{"compound": "dried amorphous SiO2 with 1.4 × 10¹⁴ free OH/cm² and strained, exposed surface Si", "system": "reaction SiH3Cl → SiH3* + Cl*, surface cell area 1.45 nm²", "method": "ωB97M-V//r2SCAN+rVV10", "remark": "not checked against measurements; one patch of a glass that a learned potential made; the slab has a lower form", "E(adsorbed products) − E(separated reactants) [eV]": -2.99}